At the r2SCAN+rVV10 level, layered hexagonal AlN alloyed with In and La (12.5% and 12.5% of the cation sublattice, respectively), flat layers imposed (no applied stress, one SQS realization with cell contents Al$_{36}$In$_6$La$_6$N$_{48}$) shows a mean Bader net atomic charge on aluminum of 2.50 e, a mean Bader net atomic charge on lanthanum of 1.80 e, a mean Bader net atomic charge on indium of 1.59 e and a mean Bader net atomic charge on nitrogen of -2.29 e.